DFT results

r²SCAN+rVV10 on r²SCAN geometries run on initially adsorbate-free p(2×2) asymmetric-dimer Si(100) slab with F added at an areal density of 13.5 nm⁻², one impact of a neutral 50 eV Ar atom, normal impact, aimed 0.1 Å from the top Si atom, perpendicular distances of the path 1.30 Å to F 0.8 Å above the top and 1.50 Å to F 0.6 Å above the top, slab temperature 0 K, at the largest force on the projectile (remark: not checked against measurements; one trajectory, not a mean) finished: potential energy V (zero for the slab at rest with the projectile far away) = 25.38 eV